Task: estimate the r2SCAN result for rhombohedral intermetallic LaMgAu₄Zn₂ (space group R-3m).
Answer: electrons per atom (filled shells, La 5d) 2.3, band centre from the Fermi level (filled shells, La 5d) -2.48 eV, electrons per atom (filled shells, La 4f) 0.2, band centre from the Fermi level (filled shells, La 4f) -2.24 eV, electrons per atom (filled shells, Au 5d) 9.7 and band centre from the Fermi level (filled shells, Au 5d) -4.92 eV

Task: estimate the r2SCAN+rVV10 result for monoclinic barium rhodium arsenide (Ba₂RhAs) (space group P2₁/m).
Answer: bulk modulus 43 GPa

Q: What does r2SCAN give for orthorhombic intermetallic Sc₂ZrIr₃ (space group Cmmm)?
A: The absorption of a small sphere in water (400 to 700 nm) is 16 μm²/μm³ and the absorption of a small sphere in water (700 to 1350 nm) is 4.4 μm²/μm³.

Task: estimate the r2SCAN result for tetragonal intermetallic Zr₃Fe₂Ir (space group P4/mmm).
Answer: energy of formation -0.35 eV per atom

Task: estimate the r2SCAN result for monoclinic molybdenum chromium zinc carbide (Mo₄Cr₂Zn₃C₃) (space group C2/c).
Answer: energy of formation 0.00 eV per atom

Task: estimate the r2SCAN result for BaSrMgF6 (space group P-31c).
Answer: quadrupole coupling size (Sr) 60.5 MHz, highest NQR line (Sr) 10.1 MHz, field gradient Vzz (Mg) 0.177 ×10²¹ V/m², field gradient's asymmetry (Mg) 0.00, quadrupole coupling size (Mg) 0.852 MHz and highest NQR line (Mg) 0.256 MHz

Task: estimate the r2SCAN result for Nb2IrPd (space group P4/mmm).
Answer: colour CIELAB (L*) 82, colour CIELAB (a*) 1, colour CIELAB (b*) 3 and colour CIELAB (C*) 3

Task: estimate the r2SCAN+rVV10 result for triclinic C₂₅H₂₈O₄ (space group P1).
Answer: elastic constant (C24) -1.8 GPa, elastic constant (C25) -0.4 GPa, elastic constant (C26) 0.4 GPa, elastic constant (C34) -3.3 GPa, elastic constant (C35) 0.5 GPa and elastic constant (C36) -1.8 GPa

Q: What does r2SCAN+U give for monoclinic MnO₁₂P₄ (space group P2₁/c)?
A: The volume is 12.0 Å³ per atom.

Task: estimate the HSE06 result for rhombohedral HSeTaTe (space group R3m).
Answer: calculated least direct gap 2.44 eV, calculated band gap with spin-orbit coupling 1.62 eV and calculated least direct gap with spin-orbit coupling 2.30 eV

Task: estimate the r2SCAN result for La2Ni4AlGe3 (space group P-4m2).
Answer: elastic constant (C11) 195 GPa, elastic constant (C12) 62.1 GPa, elastic constant (C13) 98.5 GPa, elastic constant (C33) 157 GPa, elastic constant (C44) 57.8 GPa and elastic constant (C66) 32.1 GPa

Task: estimate the HSE06 result for orthorhombic LiOSSb (space group Pca2₁).
Answer: calculated band gap 2.09 eV

Q: What does r2SCAN give for tetragonal Ge₃La₂Pt₄Si (space group P-4m2)?
A: The mean Bader basin volume (La) is 20.8 Å³, the mean Bader basin volume (Pt) is 22.8 Å³, the mean Bader basin volume (Ge) is 15.3 Å³ and the mean Bader basin volume (Si) is 13.2 Å³.

Q: What does r2SCAN give for tetragonal intermetallic Ag₃Al (space group I4/mmm)?
A: The reflectance (450 nm) is 59 %, the reflectance (550 nm) is 67 %, the reflectance (633 nm) is 77 % and the reflectance (650 nm) is 79 %.

Task: estimate the r2SCAN result for Ba2Ag4In5 (space group Fmmm).
Answer: shear modulus 20.5 GPa, Young's modulus 54.1 GPa, Poisson ratio 0.32, density 7.22 g/cm³, hydrostatic bulk modulus 48.0 GPa and universal anisotropy index 0.72

Q: What does r2SCAN give for orthorhombic intermetallic Sc₃Ru (space group Pnma)?
A: The nearest neighbours (Sc–Ru) is 2.53 Å.

Task: estimate the r2SCAN result for monoclinic As₂BaCuO₇ (space group P2₁/c).
Answer: nearest neighbours (As–O) 1.65 Å, nearest neighbours (Cu–O) 1.92 Å and nearest neighbours (Ba–O) 2.64 Å

Q: What does HSE06 give for monoclinic C₆H₁₈O₈P₂Zn (space group C2/c)?
A: The calculated band gap is 7.20 eV.

Task: estimate the r2SCAN+rVV10 result for orthorhombic scandium osmium bromide (Sc₁₃Os₃Br₁₆) (space group Pnnm).
Answer: magnetisation 0.013 T and spin polarisation at Fermi level -100 %

Q: What does r2SCAN+U give for monoclinic Fe₂MnNa₂O₁₂P₃ (space group C2/c)?
A: The electron density of states mass is 14 m_e, the effective density of conduction states at 300 K is 1.3e+21 per cm³, the distance to the next conduction band of its spin is 0.01 eV, the hole mass is 11 m_e, the hole density of states mass is 12 m_e and the effective density of valence states at 300 K is 1e+21 per cm³.

Task: estimate the r2SCAN+U result for trigonal lead indium chromium fluoride (PbInCrF₆) (space group P-31c).
Answer: electron density of states mass 2.0 m_e, effective density of conduction states at 300 K 7.2e+19 per cm³, distance to the next conduction band of its spin 0.19 eV, distance to the conduction bottom of the other spin 0.17 eV, hole mass 4.3 m_e and hole density of states mass 4.5 m_e

Q: What does r2SCAN give for tetragonal intermetallic Ca₂MgSn₉ (space group P4/mmm)?
A: The interband ε2 (3 eV) is 7.7 and the interband ε2 (5 eV) is 3.9.

Task: estimate the r2SCAN result for orthorhombic silver tantalate.
Answer: energy above hull 0.0 meV/atom, cohesive energy 6.10 eV/atom, density 9.23 g/cm³ and formation energy with spin-orbit coupling -2.225 eV/atom
Experiment gives AgTaO3 (perovskite type) a density of 9.244 g/cm³ (X-ray cell volume).

Q: What does r2SCAN give for rhombohedral strontium cerium plutonium nitride (Sr₄Ce₃PuN₈) (space group R-3m)?
A: The electron density of states mass is 5.5 m_e, the effective density of conduction states at 300 K is 3.2e+20 per cm³, the distance to the next conduction band of its spin is 0.00 eV, the distance to the conduction bottom of the other spin is 0.13 eV, the hole mass is 1.3 m_e and the hole density of states mass is 1.0 m_e.

Q: What does r2SCAN give for Hf5Ga3 (space group P63/mcm)?
A: The mean Bader charge (Hf) is 1.09 e and the mean Bader charge (Ga) is -1.81 e.

Q: What does r2SCAN+rVV10 shifted to the HSE06 gap give for defect chalcopyrite CdAl2Se4 (space group I-4)?
A: The refractive index at 589 nm (across c) is 2.51 and the refractive index at 589 nm (along c) is 2.49.

Task: estimate the r2SCAN+rVV10 shifted to the HSE06 gap result for orthorhombic barium indium arsenide (Ba₂In₅As₅) (space group Pnma).
Answer: calculated onset above band gap 0.45 eV, onset of direct absorption at 10 per μm 1.81 eV, direct absorption at 589 nm 18 per μm and efficiency of an ideal solar cell 0.5 μm thick by direct absorption 14.6 %

Task: estimate the r2SCAN result for tetragonal radium actinium palladium oxide (RaAc₂PdO₅) (space group P4/mbm).
Answer: electrons per atom (filled shells, O 2p) 4.8 and band centre from the valence band top (filled shells, O 2p) -2.21 eV

Task: estimate the r2SCAN result for Li4Ba3P4 (space group Immm).
Answer: electron mass (along b) 0.26 m_e and electron mass (along a) 0.59 m_e

Task: estimate the r2SCAN result for tetragonal zirconium cobalt phosphide (Zr₄CoP) (space group P4/mcc).
Answer: nearest neighbours (Zr–Co) 2.71 Å and nearest neighbours (P–P) 2.73 Å

Task: estimate the r2SCAN result for Pt5Zn2Ge (space group Pbam).
Answer: states at Fermi level with spin-orbit coupling 0.17 per eV per atom

Q: What does r2SCAN give for tetragonal intermetallic ZrRh₄Al₅ (space group P4/mmm)?
A: The unscreened plasma energy of free electrons is 3.77 eV, the least unscreened plasma energy over polarisations is 3.44 eV, the lowest plasmon is 19.33 eV, the plasmonic quality −ε1/ε2 at 633 nm is 0.21, the sunlight absorbed by an opaque piece is 43 % and the daylight through a 10 nm film is 30 %.